DFT results

Hf2SeS5 (Pm) was studied in a calculation of effective masses (r2SCAN on HSE06+D3's structure, without spin-orbit coupling), where its hole mass in the heaviest direction equals 9.26 mₑ, its holes' distance to the next band at their edge equals 0.27 eV, its electrons' least distance to the next band, among the states near their edge equals 0.62 eV, its holes' least distance to the next band, among the states near their edge equals 0.06 eV, its distance from the electrons' edge to the other spin's equals 0.00 eV and its distance from the holes' edge to the other spin's equals 0.00 eV.

KLiAl2Sb2 (P-6m2) was studied in r2SCAN+rVV10, where its hole mass in the heaviest direction equals 1.05 mₑ, its holes' distance to the next band at their edge equals 1.10 eV, its electrons' least distance to the next band, among the states near their edge equals 0.45 eV and its least vertical distance from the holes' band to the next, near its edge equals 0.90 eV.